DFT results

compound & space group & system & functional & remark & result \\
\hline
(101) surface of α-cristobalite SiO2 with 4.9 NH2 groups per nm² & - & band of the antisymmetric N-H stretch of NH2 bonded to Si (4 modes per cell) at the reacting site after the step N-H* + HfCl4 → N-HfCl3* + HCl, cell covering 1.6 square nanometres & HSE06-D3(BJ) & such values missed their lab check in r2SCAN+rVV10; one of several forms of this termination; the product may have lower forms & harmonic wavenumber (intensity-weighted mean) 3623 cm-1 \\
Si(001)-(2×1):H surface & - & band of the scissor of BH2 bonded to two Ge (one mode per cell) at the reacting site after the step BH3(g) + H* → BH2* + H2(g) (at a surface Ge atom next to Ge), cell covering 2.4 square nanometres & r2SCAN+rVV10 & the product may have lower forms & harmonic wavenumber 1087 cm-1; harmonic wavenumber with D in place of H 819 cm-1 \\
4H-SiC & - & complex formed by hydrogen in an interstitial position and hydrogen in an interstitial position, 4H polytype, charge 0, C3v symmetry, local vibrational mode: the 3rd highest of 3, mainly a rattling of the whole H2 molecule & PBEsol at r2SCAN's lattice & - & harmonic wavenumber 978 cm-1 \\
gaseous RuBr3⁻ & - & quintet, anion of: ruthenium tribromide & ωB97X-D3(BJ) & - & harmonic wavenumber (mode 1 of 6 in ascending order) 46 cm-1; harmonic wavenumber (mode 2 of 6 in ascending order) 46 cm-1; harmonic wavenumber (mode 3 of 6 in ascending order) 66 cm-1; harmonic wavenumber (mode 4 of 6 in ascending order) 187 cm-1; harmonic wavenumber (mode 5 of 6 in ascending order) 247 cm-1; harmonic wavenumber (mode 6 of 6 in ascending order) 247 cm-1 \\
AlN(10-10), with one NH2 on each top Al and one H on each top N & - & band of the bend of NH bonded to Al and Mo (mixed with the antisymmetric Mo-O stretch of O bonded to Mo; one mode per cell) at the reacting site after the step N-H* + MoO2Cl2 → N-MoO2Cl* + HCl, 0.9 nm² cell & DFT-PBEsol & the product may have lower forms & harmonic wavenumber 996 cm-1 \\
molybdenite (MoS2) & P63/mmc & hydrogen in an interstitial position, 2H polytype, at the measured lattice, charge +1, C3v symmetry, local vibrational mode: the highest of 2, mainly a stretch of S-H & DFT-r2SCAN & - & harmonic wavenumber 2457 cm-1; harmonic wavenumber (D in place of the defect's H) 1765 cm-1; harmonic wavenumber (³⁴S in place of ³²S at an S 1.36 Å from the defect's H) 2455 cm-1 \\
β-phase Si3N4 (0001) surface with areal densities of 6.0 NH2/nm² and 6.0 NH/nm² & - & band of the antisymmetric N-H stretch of weakly hydrogen-bonded NH2 bonded to Si (one mode per cell) at the reacting site after the step N-H* + SiMe2(NMe2)2 → N-SiMe(NMe2)2* + CH4, cell covering 1.5 square nanometres & rev-vdW-DF2 & such values missed their lab check in r2SCAN+rVV10; the product may have lower forms & harmonic wavenumber 3472 cm-1 \\
wurtzite GaN & P63mc & complex formed by hydrogen in an interstitial position and the nitrogen self-interstitial, charge 0, C1 symmetry, local vibrational mode: the 8th highest of 8, in a phonon gap & DFT-r2SCAN & its lab check passed, but had no case like this & harmonic wavenumber 420 cm-1; harmonic wavenumber (D in place of the defect's H) 412 cm-1; harmonic wavenumber (¹⁵N in place of ¹⁴N at the defect's N) 418 cm-1; harmonic wavenumber (¹⁵N in place of ¹⁴N at an N 1.02 Å from the defect's H) 412 cm-1 \\
hydroxylated (-111)-oriented monoclinic HfO2 surface with 2.3 × 10¹⁴ terminal and 2.3 × 10¹⁴ bridging OH per cm² & - & band of the O-H stretch of OH bonded to two Hf (the higher in wavenumber of 2 such; one mode per cell) at the reacting site after the step O-HfCl3* + H2O → O-HfCl2(OH)* + HCl (earlier: HfCl4 binds at O-H and loses Cl as HCl), cell covering 1.3 square nanometres & DFT-PBEsol & such values missed their lab check in r2SCAN+rVV10; the product may have lower forms & harmonic wavenumber 3638 cm-1 \\
clean α-Al2O3(0001) surface & - & gain peak (mostly the C-H stretch of CH3 bonded to N; the 3rd highest in wavenumber of 3 such) in the infrared difference spectrum (after less before, reacting groups only, field normal to the surface, 20 cm-1 line width) of the step SiMe3(NMe2) → SiMe3* + NMe2*, cell covering 1.4 square nanometres & r2SCAN+rVV10 & such values missed their lab check in r2SCAN+rVV10; the product may have lower forms & harmonic wavenumber 2862 cm-1 \\
β-Ga2O3 & - & complex formed by a gallium vacancy and hydrogen in an interstitial position, charge -1, at a 4-fold site of Ga, Cs symmetry, local vibrational mode: the 2nd highest of 2, a bend or wag of H across its bond to O & HSE06 at r2SCAN's lattice & - & harmonic wavenumber 954 cm-1 \\
Ge(110) surface with all other sites capped by H & - & band of the antisymmetric Si-H stretch of SiH3 bonded to Ge (one mode per cell) at the reacting site before the step SiH3* → SiH* + H2(g) (at two bonded surface atoms (Ge-SiH3 and Ge-H)), cell covering 1.4 square nanometres & rev-vdW-DF2 & - & harmonic wavenumber 2139 cm-1 \\